According to DFT (r2SCAN), TaSi<sub>3</sub>CGe<sub>3</sub> (#25) has a density of states within about 0.2 eV of the Fermi level of 0.360 states/eV per atom.
According to DFT (PBEsol), Mo<sub>2</sub>RhCu (#47) (on the lattice of Mo2RhPt) has a mean distance to the nearest neighbour of 2.696 Å and a mean distance from the Cu site to its 12 nearest neighbours of 2.740 Å.
According to hybrid DFT (HSE06), TeO<sub>2</sub> (tellurium dioxide) (#43) has a computed band gap of 4.72 eV. Measurements on TeO2 (amorphous) find an optical gap of 3.79 eV (bulk glass).
At the DFT (PBEsol) level, Ga7NSb6 (I-4m2) shows a volume of 25.4 Å³ per atom.
At the DFT (r2SCAN) level, HfCo<sub>2</sub>Si<sub>2</sub> (#139) shows a density of 8.960 g/cm³, a mean distance to the nearest neighbour of 2.347 Å, a lattice constant a of 3.699 Å, a lattice constant c of 9.547 Å and a mean distance from the Co site to its 4 nearest neighbours of 2.218 Å.
According to DFT (PBEsol), A15 V<sub>3</sub>Pt (#223) (remark: without LO-TO splitting) has a highest zone-center phonon of 294 cm⁻¹.
At the optB88-vdW level, Ca<sub>2</sub>CuPt<sub>3</sub> (#166) (remark: doubtful: it includes the strain energy of another functional's geometry) shows a formation energy of -0.89 eV per atom.
At the SG4 level, Ta3Mo2Rh (P4/mmm) shows a density of states within about 0.2 eV of the Fermi level of 0.668 states/eV per atom.
According to PET-MAD-S 1.6 (machine-learned potential), Ag<sub>2</sub>CdGeTe<sub>4</sub> (#82) (remark: without LO-TO splitting) has a highest zone-center phonon of 204 cm⁻¹.
According to DFT (PBEsol), InAl3Sb2As2 (Cm) (-1.6% biaxial strain in the (010) plane) has an energy relative to the unstrained cell of 4.767 meV/atom and a mean in-plane stress, positive in tension of -1.804 GPa.
According to hybrid DFT (HSE06), SrPdAg<sub>4</sub> (#187) has a density of states within about 0.2 eV of the Fermi level of 0.268 states/eV per atom, a shear modulus (Hill average) of 31.26 GPa, a Young's modulus (Hill average) of 81.51 GPa, an elastic constant C11 of 106.2 GPa, an elastic constant C12 of 47.66 GPa and an elastic constant C13 of 45.03 GPa.
At the PET-OMAD-S (machine-learned potential) level, fluorite-type barium fluoride (started as fluorite) shows a shear modulus (Hill average) of 22.17 GPa, a Young's modulus (Hill average) of 59.59 GPa, an elastic constant C11 of 91.70 GPa, an elastic constant C12 of 49.51 GPa, an elastic constant C44 of 22.92 GPa and a Poisson's ratio (Hill average) of 0.344. In experiments on it, the shear modulus is 25.5 GPa, the Young's modulus is 65.3 GPa (single crystal, in the (111) plane, from single-crystal elastic compliances), the C11 is 91.99 GPa (single crystal, 298 K), the C12 is 41.57 GPa (single crystal, 298 K), the C44 is 25.4 GPa (single crystal, 300 K, adiabatic) and the Poisson's ratio is 0.303 (fluorite, single crystal, 295 K, Hill average of single-crystal constants, ultrasonic pulse).
At the DFT (r2SCAN) level, Fe<sub>2</sub>AlSi<sub>2</sub> (#164) shows a formation energy of -0.11 eV per atom.
According to DFT (PBEsol), AgVGe (#129) has a Drude plasma energy (mean over directions) of 4.264 eV, a Drude plasma energy (in the basal plane) of 4.678 eV, a Drude plasma energy (along c) of 3.286 eV, a resistivity times mean free path, ρλ (mean over directions) of 9.977 10⁻¹⁶ Ω m², a resistivity times mean free path, ρλ (in the basal plane) of 8.483 10⁻¹⁶ Ω m² and a resistivity times mean free path, ρλ (along c) of 15.40 10⁻¹⁶ Ω m².
At the DFT (LDA) level, Pb<sub>2</sub>Bi<sub>2</sub>STe<sub>4</sub> (#160) shows a computed band gap of 0.36 eV.
At the r2SCAN+D3(BJ)-ATM level, Sn<sub>3</sub>GeO<sub>8</sub> (#115) (+2% biaxial strain in the (110) plane) (remark: without LO-TO splitting) shows a highest zone-center phonon of 789 cm⁻¹.